First-principles data

| Crystal | Space group | Functional | Excess of the least direct gap over the band gap by DD-r2SCANH [eV] |
|---|---|---|---|
| WS2 | P-6m2 | DD-r2SCANH with spin-orbit coupling | 0.24 |